Calculated properties

Compound  Symmetry  Case  Functional  ∫(ρ↑ − ρ↓) dV over the atom's Voronoi cell [electrons]
diamond cubic Si  Fd-3m  Au–C defect pair (AuSi–CSi), charge -1, spin 1, about C3v symmetry, nucleus: Si with 3 Si at 2.35 Å and 1 Au at 2.47 Å, 2.47 Å from the atom with the most spin, mean of 3 alike  r²SCAN on HSE06 geometries  0.255